With LAK ΔSCF on r²SCAN geometries, we obtain for a Zn atom (neighbours O at 1.83, 1.86 and 1.97 Å; nearest metal Zn at 2.76 Å; 3.94 Å from the defect) at interstitial H (charge +1; as a hydroxyl; nearest metals Zn at 2.6 Å, In at 2.6 Å, Ga at 2.6 Å, In at 2.7 Å and Zn at 2.8 Å) in a-InGaZnO4 (remark: not checked against measurements; a learned potential made the glass; includes a lasting rearrangement of the glass; without the cell's charged background, about 0.2 eV higher per unit of positive charge) a Zn 2p core-level binding energy shift relative to the Zn average in the defect-free film of 0.65 eV. Calculations on an In atom (bonded to 5 O; to 6 O without the defect; 3.01 Å from the defect) at interstitial H (charge +1; as a hydroxyl; nearest metals In at 2.3 Å, Ga at 2.4 Å, Ga at 2.7 Å, In at 3.0 Å and In at 3.2 Å) in a-InGaO (In:Ga = 2:1) with LAK on r²SCAN geometries (remark: such values missed their lab check, which had only other elements; a learned potential made the glass) yield a quadrupole coupling constant C_Q of ¹¹⁵In of -199 MHz. Calculations on the formation of Ti(N(CH3)2)3(SiHCl2) and HN(CH3)2 from Ti(N(CH3)2)4 and SiH2Cl2 in the gas phase with ωB97M-V//ωB97X-D3(BJ) (remark: not checked against measurements; part of the path wasn't followed, so the barrier may be higher) yield a ΔHTS (298 K, singlet, step 1 of 2, vs. separated reactants) of 62.8 kJ mol⁻¹. With HSE, we obtain for an O vacancy near the interface of a SiO2 layer on the polar faces of Al0.25Ga0.75N (interface 2 between Al0.25Ga0.75N (N face, (000-1)) and amorphous SiO2, 4.7 Å into the SiO2, 2 Si nearest neighbours) (remark: one site in one model; its rebonding leaves an atom further out short of a bond; this method missed its lab check; includes rebonding) a configuration-coordinate difference ΔQ between the +2 and 0 charge states of 13.5 amu^½ Å. With LAK ΔSCF on r²SCAN geometries, we obtain for an O atom (bonded to 2 W at 2.04 to 2.11 Å and 1 Hf at 2.05 Å; 3.6 Å from the defect's centre; 1.6 Å into the monoclinic HfO2(010) from the electrode's outer plane) at H on O's site (1.8 Å into the monoclinic HfO2(010) from the electrode's outer plane) in a stack of W(110)/m-HfO2(010)/W(110) MIM structure with 5.6 added oxygen atoms per nm² (remark: atoms' shifts narrowly missed their lab check; one small model of the interface; includes a wider rearrangement of the stack) an O 1s binding energy shift with respect to the same atom without the defect of -1.08 eV. With B2GP-PLYP-D3(BJ)//ωB97X-D3(BJ), we obtain for the gas-phase dissociative electron attachment e⁻ + SbH2(NEt2) → SbH2 + NEt2⁻ (remark: not checked against measurements) a 0 K thermochemical limit for the reaction of 1.35 eV. With ωB97M-V//r²SCAN+rVV10, we obtain for the etch step COF2(g) → COF (on 1 P) + F (on 1 Ga) (COF2 breaking its C-F bond) on clean GaP(110) slab (simulation cell with a 1.25 nm² cross-section parallel to the surface) (remark: not checked against measurements) a ΔE_rxn (separated reactants → product) of -1.21 eV. Calculations on the recoil ejection of HfF from the surface of fluorinated monoclinic HfO2(-111) surface with 18.3 F atoms per nm² (outward normal recoil of the whole HfF group, 4 Hf-O and 4 Hf-F bonds to the surface, Hf 2.02 Å below the highest atom, 1.31 nm² cell at 0 K) with r²SCAN molecular dynamics (remark: not checked against measurements; it probably comes clear as an ion, and the cost of making it neutral is counted; may be off, as the trajectory didn't conserve energy well; it passes close to another atom; the threshold for a recoil of one of its atoms alone could be quite different) yield an ejection threshold energy, Hf leaving as HfF3 of 12.2 eV.